With r2SCAN+rVV10, we obtain for C₈H₁₇N₅O₂ (space group P1̄) an electron density of states mass of 6.4 m_e, an effective density of conduction states at 300 K of 4.1e+20 per cm³, a distance to the next conduction band of 0.07 eV, a hole mass of 5.5 m_e, a hole density of states mass of 6.8 m_e and an effective density of valence states at 300 K of 4.4e+20 per cm³.